Simulation summary

## triclinic C17H20O2 in P-1
r²SCAN+rVV10 results
average volume per atom: 8.1 Å^3/atom

## triclinic intermetallic CoPt4Cu5 in P-1
r2SCAN meta-GGA results
average volume per atom: 13.2 Å^3/atom